DFT results

| formula | space group | case | method | remark | result |
|---|---|---|---|---|---|
| antifluorite lithium oxide | - | -3% isotropic strain within the (110) plane | WC | - | calculated direct band gap 5.391 eV |
| ordered W$_{0.25}$Mo$_{0.75}$ | Cmmm, #65 | - | EAM (force field) | without LO-TO splitting | highest phonon wavenumber at q = 0 (without LO–TO splitting) 280 cm⁻¹ |
| LiTiRhPb | F-43m | +0.5% uniaxial strain along [001] | HSE | - | calculated direct band gap 1.966 eV |
| Nb$_4$CN | I$\bar{4}$m2, #119 | - | PET-OMAD-S (machine-learned potential) | - | softest optical mode frequency at q = 0 (negative if unstable) 147.1 cm⁻¹ |